{"formula": "Y5SnSe4", "sg": "I4/m, no. 87", "xc": "GGA-PBEsol", "lowest q = 0 optical phonon frequency ν_opt (minus sign if imaginary) [cm^-1]": 68.24}
{"formula": "Ta4Mo3", "sg": "R-3m", "xc": "SevenNet-l3i5 (machine-learned potential)", "lowest q = 0 optical phonon frequency ν_opt (minus sign if imaginary) [cm^-1]": 90.69}
{"formula": "BaRhPdBi2", "sg": "P21/m, no. 11", "xc": "GGA-PBEsol", "lowest q = 0 optical phonon frequency ν_opt (minus sign if imaginary) [cm^-1]": 32.02}
{"formula": "ScPd2Sn", "sg": "P63/mmc, no. 194", "xc": "GGA-PBEsol", "lowest q = 0 optical phonon frequency ν_opt (minus sign if imaginary) [cm^-1]": 55.43}
{"formula": "Cs2AgAuTe2", "sg": "P-6m2, no. 187", "xc": "GGA-PBEsol", "lowest q = 0 optical phonon frequency ν_opt (minus sign if imaginary) [cm^-1]": 31.05}
{"formula": "Rb2CdCl2Br2", "sg": "I4/mmm, no. 139", "xc": "GGA-PBEsol", "lowest q = 0 optical phonon frequency ν_opt (minus sign if imaginary) [cm^-1]": 41.20}
{"formula": "Ag5Cu2", "sg": "I4/mmm, no. 139", "xc": "EAM (force field)", "lowest q = 0 optical phonon frequency ν_opt (minus sign if imaginary) [cm^-1]": 54.15}
{"formula": "TaNb4Mn5", "sg": "P4/mmm", "xc": "PET-OMat-S (machine-learned potential)", "lowest q = 0 optical phonon frequency ν_opt (minus sign if imaginary) [cm^-1]": 55.00}
{"formula": "Pd4Ag5", "sg": "I4/mmm", "xc": "EAM (force field)", "lowest q = 0 optical phonon frequency ν_opt (minus sign if imaginary) [cm^-1]": 93.02}
{"formula": "BaSrBiAt", "sg": "R3m", "xc": "GGA-PBEsol", "lowest q = 0 optical phonon frequency ν_opt (minus sign if imaginary) [cm^-1]": 43.17}
{"formula": "FrLiHgSe2", "sg": "I-4m2", "xc": "GGA-PBEsol", "lowest q = 0 optical phonon frequency ν_opt (minus sign if imaginary) [cm^-1]": 40.04}
{"formula": "La2RhAs2", "sg": "P63/mmc, no. 194", "xc": "PET-MAD-S 1.6 (machine-learned potential)", "lowest q = 0 optical phonon frequency ν_opt (minus sign if imaginary) [cm^-1]": 42.10}